First-principles data

crystal & method & remark & result \\
\hline
Σ5 (001) twist grain boundary in diamond-cubic Si & HSE06 & not checked against measurements & grain boundary energy 0.822 J/m² \\
the Σ21 (541)[-111] symmetric tilt grain boundary in bcc W & r2SCAN & this method missed its lab check & grain boundary energy 2.556 J/m²; excess volume per area 0.22 Å \\
Σ59 (7-13)[11-2] symmetric tilt grain boundary in rock-salt ZrN & RPBE & not checked against measurements & grain boundary energy 2.012 J/m² \\
asymmetric 46.8° grain boundary (1 -12 8)/(14 -3 2) (Σ19) in fcc Rh & PBEsol & not checked against measurements & grain boundary energy 1.51 J/m² \\
the Σ7 (321)[-111] symmetric tilt grain boundary in diamond-cubic Ge & HSE06 & not checked against measurements & grain boundary energy 0.613 J/m² \\
the asymmetric 34.3° tilt grain boundary about [110], (-6 6 5)/(1 -1 -3) in CsCl-type NiAl & r2SCAN & not checked against measurements; a lower structure may exist & grain boundary energy 1.17 J/m² \\
Σ17(223)[1$\bar{1}$0] STGB in rocksalt HfN & PBEsol & not checked against measurements; a lower structure may exist; may depend on the cell's size & grain boundary energy 1.978 J/m² \\
the Σ3 (771)/(113)[1-10] asymmetric tilt grain boundary in diamond-cubic C & PBEsol & not checked against measurements; a lower structure may exist; may depend on the cell's size & grain boundary energy 2.133 J/m² \\